{"compound": "monoclinic ScBi3As4", "space_group": "Pm", "method": "r²SCAN+rVV10", "atomic volume [Å3/atom]": 26.2}
{"compound": "orthorhombic TaNF2", "space_group": "Imma", "method": "r²SCAN+rVV10", "atomic volume [Å3/atom]": 11.8}
{"compound": "AgInI2", "space_group": "P-421m", "method": "r²SCAN+rVV10", "magnetization M [μ_B/atom]": 0.00}
{"compound": "CoPt2Te4", "space_group": "P-3m1", "method": "r²SCAN+rVV10", "E_f [eV/atom]": -0.23}
{"compound": "orthorhombic Au3IrOF4", "space_group": "Cmme", "method": "r²SCAN+rVV10", "atomic volume [Å3/atom]": 15.8}
{"compound": "triclinic LaGa3O3", "space_group": "P-1", "method": "r2SCAN", "atomic volume [Å3/atom]": 13.9}
{"compound": "tetragonal DyV2O4", "space_group": "I41md", "method": "r²SCAN+U", "atomic volume [Å3/atom]": 12.2}
{"compound": "orthorhombic YMnTe3", "space_group": "Pnma", "method": "r²SCAN+rVV10", "E_f [eV/atom]": -1.03}
{"compound": "monoclinic Na2CrCl4", "space_group": "P21/c", "method": "r²SCAN+U", "largest local moment [μB]": 3.46, "saturation magnetic polarisation Js [T]": 0.00, "ferromagnetic stabilization energy relative to the lowest competing magnetic order [meV per magnetic atom]": -2}
{"compound": "trigonal B2S(10-12) surface", "space_group": "P-3m1", "method": "r2SCAN", "γ_surf [J m⁻²]": 0.35}
{"compound": "cubic Ti8Fe16AlSi7", "space_group": "Fm-3m", "method": "r2SCAN", "density [g/cm^3]": 6.87, "E_compound − E_competing phases [meV atom⁻¹]": 10, "cohesive energy per atom [eV/atom]": 5.13, "density of states at the Fermi level [per eV per atom]": 0.32}
{"compound": "orthorhombic NaAg(NO3)F", "space_group": "P212121", "method": "HSE06", "computed E_gap [eV]": 4.10}
{"compound": "tetragonal Zn5CN2", "space_group": "I-4m2", "method": "r²SCAN+rVV10", "atomic volume [Å3/atom]": 11.8}
{"compound": "monoclinic CaNb3O8", "space_group": "Cm", "method": "r2SCAN", "atomic volume [Å3/atom]": 14.4}
{"compound": "monoclinic KNaNpO3", "space_group": "C2/m", "method": "r2SCAN", "atomic volume [Å3/atom]": 15.8}
{"compound": "NiCr3O6", "space_group": "R-3", "method": "r²SCAN+U", "largest local moment [μB]": 2.38, "saturation magnetic polarisation Js [T]": 1.21, "magnitude of the spin polarisation of the Fermi-level density of states [%]": 100, "ferromagnetic stabilization energy relative to the lowest competing magnetic order [meV per magnetic atom]": 8}